First-principles data

Crystal, Symmetry, Functional, Result
LaRuIn4, Pmma, DFT-r2SCAN, states at the Fermi level per eV per atom of its element (La 5d) 0.41; states at the Fermi level per eV per atom of its element (La 4f) 0.083; states at the Fermi level per eV per atom of its element (Ru 4d) 0.63; states at the Fermi level per eV per atom of its element (In 5s) 0.025; states at the Fermi level per eV per atom of its element (In 5p) 0.25
Rb3PaNp2Te6, C2/m, r²SCAN+rVV10, states at the Fermi level per eV per atom of its element (Pa 6d) 0.49; states at the Fermi level per eV per atom of its element (Pa 5f) 2.77; states at the Fermi level per eV per atom of its element (Np 6d) 0.61; states at the Fermi level per eV per atom of its element (Np 5f) 0.36; states at the Fermi level per eV per atom of its element (Te 5s) 0.004; states at the Fermi level per eV per atom of its element (Te 5p) 0.048
Ca2La4Sb3O2, I4/mmm, r²SCAN+rVV10, states at the Fermi level per eV per atom of its element (Ca 3d) 0.036; states at the Fermi level per eV per atom of its element (La 5d) 0.53; states at the Fermi level per eV per atom of its element (La 4f) 0.063; states at the Fermi level per eV per atom of its element (Sb 5s) 0.001; states at the Fermi level per eV per atom of its element (Sb 5p) 0.034; states at the Fermi level per eV per atom of its element (O 2p) 0.014
La3Hg2, I4/mmm, DFT-r2SCAN, states at the Fermi level per eV per atom of its element (La 5d) 1.05; states at the Fermi level per eV per atom of its element (La 4f) 0.12; states at the Fermi level per eV per atom of its element (Hg 5d) 0.032
BaFe(PO4)2, C2/m, r²SCAN+U, states at the Fermi level per eV per atom of its element (Ba 5d) 0.026; states at the Fermi level per eV per atom of its element (Fe 3d) 0.32; states at the Fermi level per eV per atom of its element (P 3p) 0.005; states at the Fermi level per eV per atom of its element (O 2p) 0.31
Mn3Ir, P2_1/m, DFT-r2SCAN, states at the Fermi level per eV per atom of its element (Mn 3d) 0.42; states at the Fermi level per eV per atom of its element (Ir 5d) 0.32
LiAg3Cl6, Cmmm, DFT-r2SCAN, states at the Fermi level per eV per atom of its element (Ag 4d) 0.31; states at the Fermi level per eV per atom of its element (Cl 3p) 0.26
YPdAl4, Cmcm, DFT-r2SCAN, states at the Fermi level per eV per atom of its element (Y 4d) 0.56; states at the Fermi level per eV per atom of its element (Pd 4d) 0.12; states at the Fermi level per eV per atom of its element (Al 3p) 0.22
Y2Ni4GaSn3, P-4m2, DFT-r2SCAN, states at the Fermi level per eV per atom of its element (Y 4d) 0.73; states at the Fermi level per eV per atom of its element (Ni 3d) 0.63; states at the Fermi level per eV per atom of its element (Ga 4s) 0.033; states at the Fermi level per eV per atom of its element (Ga 4p) 0.35; states at the Fermi level per eV per atom of its element (Sn 5s) 0.025; states at the Fermi level per eV per atom of its element (Sn 5p) 0.38
ullmannite-type PdSbTe, -, DFT-r2SCAN, states at the Fermi level per eV per atom of its element (Pd 4d) 0.36; states at the Fermi level per eV per atom of its element (Sb 5s) 0.096; states at the Fermi level per eV per atom of its element (Sb 5p) 0.32; states at the Fermi level per eV per atom of its element (Te 5s) 0.036; states at the Fermi level per eV per atom of its element (Te 5p) 0.47
LaMgSn, P6_3/mmc, DFT-r2SCAN, states at the Fermi level per eV per atom of its element (La 5d) 0.39; states at the Fermi level per eV per atom of its element (La 4f) 0.046; states at the Fermi level per eV per atom of its element (Sn 5s) 0.006; states at the Fermi level per eV per atom of its element (Sn 5p) 0.12
Cs2Sc7CCl18, R-3, r²SCAN+rVV10, states at the Fermi level per eV per atom of its element (Sc 3d) 1.42; states at the Fermi level per eV per atom of its element (C 2p) 0.001; states at the Fermi level per eV per atom of its element (Cl 3p) 0.047